[HSE06 on r²SCAN geometries] reduced-density amorphous InGaZnO4 (ρ = 5.53 g cm⁻³), In atom (bonded to 5 O; to 4 O without the defect; 3.10 Å from the defect) at interstitial H (charge -1; as a hydroxyl; nearest metals Ga at 2.4 Å, In at 2.6 Å, In at 2.7 Å, Ga at 2.7 Å and Ga at 2.9 Å) (remark: such values missed their lab check, which had only other elements; a learned potential made the glass; metals trap two of the electrons, and in HSE06 such forms are almost never as stable as charge +1): quadrupole coupling C_Q of ¹¹⁵In = -372 MHz
[DFT-r2SCAN] wurtzite Al0.67Sc0.33N with Gd on 8.33% of the cation sites, stress-free, one quasi-random Al28Sc16Gd4N48 cell, uniform polarization reversal through the layered hexagonal structure: spontaneous polarization (half the charge switched along c) = 103.4 μC/cm²
[DFT-r2SCAN] V_O with 2 added F near the a-HfO2/a-InGaZn4O7 interface, 6.7 Å into the a-InGaZn4O7 from interface 1 (remark: one site in one model; a lower structure may be missing; a nearby site is lower; a lower state of another sort isn't counted; not checked against measurements): passivation reaction energy (negative if exothermic) exchanging atoms with F2 molecules (Fermi level at mid-gap of amorphous InGaZn4O7) = -5.18 eV, passivation reaction energy (negative if exothermic) from 2 HF, releasing H2 (Fermi level at mid-gap of amorphous InGaZn4O7) = 0.46 eV
[r²SCAN+rVV10] tetragonal (P42/nmc) HfO2 with Si on 6.25% of the cation sites, clamped to the polar phase's (111) plane at +2% biaxial strain, in its own lowest orientation, one quasi-random Hf30Si2O64 cell (remark: the tetragonal cell is distorted, and is tetragonal only on average): mean Born effective charge of Si = 3.80 e, mean Born effective charge of Hf = 5.18 e, mean Born effective charge of O = -2.55 e
[HSE06 on r²SCAN+rVV10 geometries] La-doped wurtzite GaN with La on 8.33% of cation sites, (0001) film, -2% biaxial strain, one Ga44La4N48 SQS, lowest-barrier unconstrained switching path found, 48 f.u.: calculated band gap (at the transition state) = 2.81 eV
[DFT-r2SCAN] Si dangling bond (backed by one Ge, one O and one Si) with Al in place of the Si near the interface of HfO2/SiO2 on Si0.75Ge0.25(001) strained to Si, Si0.75Ge0.25 side, 0.6 Å from interface 1, i.e. the upper (001) face of Si0.75Ge0.25 meeting SiO2 (remark: one site in one model; not checked against measurements): passivation reaction energy (negative if exothermic) exchanging atoms with fcc Al and Si (Fermi level at mid-gap of Si0.75Ge0.25) = -0.99 eV
[scalar-relativistic r²SCAN] an isolated pair of neutral Ti atoms, lowest electronic state found, the interaction energy over the bare nuclei's repulsion (remark: not checked against measurements): screening function (0.2 Å apart) = 0.265, screening function (0.25 Å apart) = 0.207, screening function (0.3 Å apart) = 0.162, screening function (0.35 Å apart) = 0.127, screening function (0.4 Å apart) = 0.101, screening function (0.45 Å apart) = 0.0817
[transition-state theory on optB88-vdW//r²SCAN+rVV10] amorphous SiO2 with 4.1×10¹⁴ OH/cm², reaction [C2H3O2]* + Ru(C6H6)(chd) → [C2H3O2]Ru(C6H6)* + chd (Ru(C6H6)(chd) = (benzene)(1,3-cyclohexadiene)ruthenium) at a full inhibitor layer of acetic acid (bound by AcOH + OH* → C2H3O2* + H2O; 3.4 per nm²), in-plane cell area 1.45 nm², pressure of the gas 10 Pa (remark: not checked against measurements; from a constrained structure, not a true saddle; one patch of a glass that a learned potential made; the products lie above the transition state; the slab has a lower form; with estimated vibrations): log10 of the rate constant of the reaction from the adsorbed state in s⁻¹ (250 °C) = -15.0
[ωB97M-V//ωB97X-D3(BJ)] NCO⁻ formation from gaseous In(NCO)3 by electron-induced ion-pair dissociation, leaving In(NCO)2⁺ (remark: not checked against measurements): thermochemical threshold energy at 0 K = 8.14 eV
[r²SCAN-D4//ωB97X-D3(BJ)] gaseous Nb(OMe)2, name: dimethoxoniobium (remark: the doublet is spin-contaminated, so the true gap may differ much): electronic energy of the doublet relative to the quartet = 0.44 eV
[HSE06-D3(BJ)//r²SCAN+rVV10] Si(111) with one H bonded to every outermost Si atom, etch step (*Si)2SiF2 + H2O2(g) → (*Si)SiF2(OH) + *Si(OH) (H2O2 breaking the Si-Si back bond; once the site has reacted with 1 HF), 1.15 nm² supercell (remark: not checked against measurements): reaction energy (from the separated reactants to the product) = -4.56 eV
[ωB97M-V/SMD//B3LYP-D4] the first transition state in the aqueous cleavage of the Si-O bond of Si(OH)3-OSiH3 (a cluster model of SiO2) by H2F3⁻, 3 further explicit waters, etchant at 1 mol/L, associative path; at this point: Si-F forms and H transfer: Si-O Wiberg bond order (bond to the leaving group) = 0.71, intrinsic atomic orbital charge on the central Si = 1.92 e, intrinsic atomic orbital charge on the leaving O = -1.02 e, Si-F Wiberg bond order (forming bond) = 0.21